Computed values

Co(CH2N5)(OH)(H2O)4⁺ (aq), octahedral, singlet, ligand bound by 1 ring N; ligand, in any protonation state: 5-aminotetrazolate
functional: ωB97M-V/SMD//B3LYP-D4 with no outer waters
remark: a structure keeps a stray imaginary mode
Wiberg bond order from Co to the ligand's ring N: 0.47
Wiberg bond order from Co to hydroxide: 0.61
lowest Wiberg bond order from Co to water: 0.23
highest Wiberg bond order from Co to water: 0.34